Calculated properties

formula, space group, system, functional, "plasma energy in r2SCAN, with any correction for spin-orbit coupling [eV]"
hexagonal Sc4Bi3Se, "P-6m2, No. 187", spin-orbit: if heavy, "the bands' velocities (r2SCAN, with PBEsol's spin-orbit correction)", 2.34